MACE-MPA-0 (machine-learned potential) predicts that gallium at the aluminum position (Ga_Al) (next to 4 Co and 4 Ni) in tetragonal Al2Ni3Co (P4mm) (on 1 of 8 sublattice sites) has a substitution energy of 0.53 eV. r²SCAN+D3(BJ)-ATM gives cadmium at the aluminum position (Cd_Al) in tetragonal ordered CuGa0.5Al0.5Se2 (I-42m) (on 1 of 5 sublattice sites) a substitution energy of 1.07 eV. LDA predicts that boron at the germanium position (B_Ge) in orthorhombic ordered Sn0.5Ge0.5O2 (Cmmm) (on 1 of 8 sublattice sites) (remark: doubtful: it includes the strain energy of another functional's geometry) has a substitution energy of 2.69 eV. BEEF-vdW gives silicon at the phosphorus position (Si_P) (next to 4 Al) in trigonal Al3In3P2As4 (P3m1) (on 1 of 6 sublattice sites) (remark: doubtful: it includes the strain energy of another functional's geometry) a substitution energy of 1.92 eV. r²SCAN+rVV10 gives indium at the magnesium position (In_Mg) in tetragonal HgCd3Mg2Te6 (P-4m2) (on 1 of 8 sublattice sites) (remark: doubtful) a substitution energy of 1.90 eV. r2SCAN gives hafnium at the lutetium position (Hf_Lu) in LuAG (Al5Lu3O12) (on 1 of 12 sublattice sites) (remark: doubtful: two programs disagree under PBEsol) a substitution energy of 2.58 eV. PBEsol gives hafnium at the tantalum position (Hf_Ta) in tetragonal Mo6VTa (P4/mmm) (on 1 of 4 sublattice sites) a substitution energy of 0.39 eV. r²SCAN+D3(BJ) predicts that Sb substituting for In in CuAu-ordered CuInS2 (P-4m2) (1 in 8) has a substitution energy of 2.29 eV. r²SCAN+D3(BJ) predicts that silicon at the tellurium position (Si_Te) in zinc-blende BeTe (on 1 of 27 sublattice sites) (remark: doubtful: it includes the strain energy of another functional's geometry) has a substitution energy of 3.96 eV. r2SCAN gives platinum at the silver position (Pt_Ag) in tetragonal Ag4Au4Pd (I4/mmm) (on 1 of 12 sublattice sites) a substitution energy of 0.22 eV. r2SCAN gives indium at the palladium position (In_Pd) (11-fold site) in trigonal Pd2Si (P31m) (on 1 of 18 sublattice sites) (remark: doubtful) a substitution energy of 1.58 eV. r2SCAN predicts that Be substituting for Ag in L12 Pt3Ag (Pm-3m) (1 in 8) has a substitution energy of -0.94 eV. OFR2 predicts that indium at the silicon position (In_Si) in tetragonal ZrCo2Si2 (I4/mmm) (on 1 of 10 sublattice sites) (remark: doubtful: it includes the strain energy of another functional's geometry) has a substitution energy of 2.93 eV. SevenNet-l3i5 (machine-learned potential) gives rhenium at the tungsten position (Re_W) in tetragonal W2B (I4/mcm) (on 1 of 16 sublattice sites) a substitution energy of 0.28 eV. r²SCAN+D3(BJ) predicts that As substituting for Se (site 2 of 4) in NbMo3Se8 (P-6m2) (1 in 24) has a substitution energy of 1.56 eV. MACE-MPA-0 (machine-learned potential) gives antimony at the tin position (Sb_Sn) in hexagonal Sn2IrZr6 (P-62m) (on 1 of 6 sublattice sites) a substitution energy of -0.51 eV.